α-quartz silica in P3₂21, Mg-on-Si substitution next to a Mg-on-Si substitution, ground-state configuration in each charge state
functional: HSE06
remark: it may have changed its form; not checked against measurements
strain-induced shift in formation energy under -2% in-plane biaxial strain on (001), q = -2, EF = E_VBM: 33 meV
E_form(ε = -1%) − E_form(ε = 0), uniaxial σ ∥ [100], q = -2, EF = EV, lowest-energy orientation: -45 meV

monoclinic ZrO2 in P21/c, La on Zr's site next to Ta on Zr's site, in its lowest form at each charge
functional: HSE06
remark: the supercell may bias an open shell's anisotropy; it may have changed its form; not checked against measurements
strain-induced shift in formation energy under -2% in-plane biaxial strain on (001), q = -1, EF = E_VBM: 425 meV